DFT results

At the r²SCAN+rVV10 level, the reaction O-H* + Mo(cht)(CO)3 → O-Mo(CO)3(cht·H)* (Mo(cht)(CO)3 = tricarbonyl(cycloheptatriene)molybdenum) at a full inhibitor layer of acetic acid (bound by AcOH + OH* → C2H3O2* + H2O; 3.4 per nm²) on a-SiO2 slab with 4.1 surface OH per nm² (supercell area of 1.45 nm²) (remark: one patch of a glass that a learned potential made; the slab has a lower form) shows a reacting H-C distance at the transition state of 1.43 Å, a reacting Mo-O distance at the transition state of 3.84 Å, a reacting O-H distance at the transition state of 1.34 Å and a reacting Mo-C distance at the transition state of 2.51 Å.